formula  space group  method  result
tetragonal Pt6Rh2Mo  P42/mnm  DFT (r2SCAN)  resistivity times mean free path along worst axis 10.3 ×10⁻¹⁶ Ω m²
Co4Ni2Ir3  C2/m  DFT (r2SCAN)  resistivity times mean free path along worst axis 11.1 ×10⁻¹⁶ Ω m²; spin polarisation of current 6 %
tetragonal Cu2GdGe2  I4/mmm  DFT (r2SCAN)  resistivity times mean free path along worst axis 19.1 ×10⁻¹⁶ Ω m²
tetragonal In3AgPt4Ba2  P-4m2  DFT (r2SCAN)  resistivity times mean free path along worst axis 33.8 ×10⁻¹⁶ Ω m²
monoclinic AuPd3Fe  C2/c  DFT (r2SCAN)  resistivity times mean free path along worst axis 17.1 ×10⁻¹⁶ Ω m²; spin polarisation of current 57 %
monoclinic Zn2Pd3Sc4  C2/m  DFT (r2SCAN)  resistivity times mean free path along worst axis 19.5 ×10⁻¹⁶ Ω m²
hexagonal Al3Pt2La  P6/mmm  DFT (r2SCAN)  resistivity times mean free path along worst axis 13.2 ×10⁻¹⁶ Ω m²
orthorhombic Pt6NiMg5  Immm  DFT (r2SCAN)  resistivity times mean free path along worst axis 31.7 ×10⁻¹⁶ Ω m²
tetragonal GaIn4Ag15  P4/mmm  DFT (r2SCAN)  resistivity times mean free path along worst axis 11.6 ×10⁻¹⁶ Ω m²
rhombohedral InZn3La4  R-3m  DFT (r2SCAN)  resistivity times mean free path along worst axis 19.6 ×10⁻¹⁶ Ω m²
CaRhCuSi2  I-4m2  DFT (r2SCAN)  resistivity times mean free path along worst axis 12.2 ×10⁻¹⁶ Ω m²
Ca2Rh4ZnSb3  P-4m2  DFT (r2SCAN)  resistivity times mean free path along worst axis 22.5 ×10⁻¹⁶ Ω m²